Calculated properties

When an O atom (bonded to 2 Ga and 1 Zn at 1.86 to 1.98 Å) in InGaZnO4 (amorphous, low density, 4.75 g/cm³) (quenched sample no. 5, free of defects) is calculated with r2SCAN (remark: such values missed their lab check; a learned potential made the glass), the NQCC C_Q for ¹⁷O is 4.27 MHz and the quadrupolar asymmetry is 0.82.